First-principles data

zinc-blende GeSi, point defect Mn_Si / r2SCAN with HSE06 band edges (remark: a charge may not be stable; a further charge may be stable; this method missed its lab check) / lowest thermodynamically stable charge state -2 e
Cl atom elimination upon electron attachment to isolated ZnCl₂(AsH₃) yielding ZnCl(AsH₃)⁻ as fragments held weakly together / PBE0-D3(BJ)//ωB97X-D3(BJ) (remark: not checked against measurements) / minimum energy thermochemically required for the reaction at 0 K 2.40 eV
the aqueous equilibrium [WOF5]⁻ + HF ⇌ [WF6(OH)]⁻ / r2SCAN-D4/SMD//B3LYP-D4 with no outer waters (remark: not checked against measurements, and ωB97M-V/SMD's mean absolute error on binding constants is 8.1 log units) / logarithm of the equilibrium constant (log_10 K) at 25 °C -8.7
amorphous Ga-Zn mixed oxide with a molar Ga-to-Zn ratio of 1:1, Zn atom (bonded to 4 O at 1.87 to 2.02 Å), defect-free, melt-quenched sample 1 / HSE06 on r2SCAN geometries (remark: such values missed their lab check; a learned potential made the glass) / C_Q(⁶⁷Zn) -18.8 MHz
3C-silicon carbide in F4̄3m, v_C–v_Si pair, S = 3/2 defect in 3C, Q = +1, ~C_3v / hybrid DFT (HSE06) (remark: a state with opposed spins is lower; not HSE06's ground state) / integrated spin density summed over all C sites 2.80 electrons / integrated spin density summed over all Si sites 0.20 electrons
cyclo[C(CH₂CH₃)(SiI₃)CHCHCHCH]* on Si-terminated NiSi₂(111) / r2SCAN+rVV10//rev-vdW-DF2 (remark: the same calculation in rev-vdW-DF2 missed its lab check on binding energies) / ΔG of adsorption at 200 °C and a pressure of 10 Pa, harmonic adsorbate model 0.38 eV / ΔG of adsorption at 300 °C and a pressure of 10 Pa, harmonic adsorbate model 0.71 eV / ΔG of adsorption at 400 °C and a pressure of 10 Pa, harmonic adsorbate model 1.03 eV
adsorbed cyclo-CH₂CH₂CH₂CH₂CH₂ on the (101̄1) surface of ruthenium / r2SCAN+rVV10//rev-vdW-DF2 (remark: the same calculation in rev-vdW-DF2 missed its lab check) / chemisorption or physisorption energy (negative if bound) -0.82 eV / ΔE_form (ref. CH₄(g) and H₂(g)) 3.11 eV
BH₃* → BH₂* + H* on acac-precovered Rh(111) (1.3 acac/nm²), 1.57 nm² cell, acac: acetylacetonate / RPBE//rev-vdW-DF2 (remark: the clean surface's cell may differ in width) / change in apparent activation energy relative to the clean surface, both measured from the gas phase 0.07 eV
isolated slab with 8 metal-atom layers built from bulk P21/c Hf₀.₅Zr₀.₅O₂ in the (1̄01) orientation, 3 HCl adsorbed on each side of the slab per 35 Å² cell, alternating Hf and Zr cation planes / one-shot HSE06 on r2SCAN+rVV10 orbitals and geometries (remark: not checked against measurements; sensitive to the arrangement of H) / change in ionization potential relative to the bare film (from the bulk VBM, averaged over both surfaces) 1.74 eV
the reaction W((CH3)3CN)2(N(CH3)2)2* → W(CH3C(CH2)(CH3)N)((CH3)3CN)(N(CH3)2)2* + H* on W(110) / RPBE//rev-vdW-DF2 (remark: this method puts whole depositions too far uphill) / reaction energy for separately adsorbed reactants and products -0.55 eV
ullmannite-type NiSbSe, structure optimized with r2SCAN / r2SCAN+SOC / average Fermi velocity 3.91 ×10⁵ m/s
electron-induced dipolar dissociation of gaseous SnOBr₂ into Br⁻ and rearranged SnOBr⁺ / CCSD(T)//ωB97X-D3(BJ) (remark: not checked against measurements) / minimum energy thermochemically required for the reaction at 0 K 7.40 eV